Simulation summary

Compound & Space group & Case & Functional & Remark & Result \\
\hline
TiVC2 & P4/mmm & (110) surface, 8.4 Å film & PBEsol & - & surface energy 1.56 J/m² \\
MgPbTi2O6 & I4mm & - & LDA+U & doubtful: it relaxed to a cell whose proportions differ from the given one's by over 8% & hole mass (harmonic mean over directions) 0.885 m_e \\
rhombohedral TiNbCN & R3m, #160 & (11$\bar{2}$0) surface plane, 9.3 Å film & PET-OMAD-S (machine-learned potential) & - & surface energy 3.12 J/m² \\
orthorhombic Hf$_{2}$Ti$_{2}$NbN$_{5}$ & Imm2, #44 & (010) surface plane, 6.6 Å film & PBEsol & - & surface energy 1.57 J/m² \\
tetragonal WSi$_{2}$ & - & - & PW91 & - & density of states within about 0.2 eV of the Fermi level 0.084 states/eV per atom \\
orthorhombic Hf$_{4}$CN & Cmmm, #65 & vanadium-on-Hf substitution (next to 1 C and 2 N), 25% V & rSCAN & - & density of states within about 0.4 eV of the Fermi level 0.512 states/eV per atom \\
trigonal ZrSn$_{3}$Se$_{8}$ & P$\bar{3}$m1, #164 & P-on-Se substitution (PSe) (next to 3 Sn), 1 in 24 & optB88-vdW & - & calculated gap between filled and empty levels 0.000 eV \\
cubic Si$_{4}$GeC$_{3}$ & P$\bar{4}$3m, #215 & P-on-Ge substitution (PGe), 1 in 4 & SevenNet-0 (machine-learned potential) & - & substitution energy -1.69 eV \\